| Crystal | Space group | Functional | 300 K resistivity of 8-nm-wide square nanowires calculated with the r²SCAN functional [uOhm cm] |
|---|---|---|---|
| LiCuAl$_{2}$ | Fm$\bar{3}$m, no. 225 | DFT-r2SCAN | 19.1 |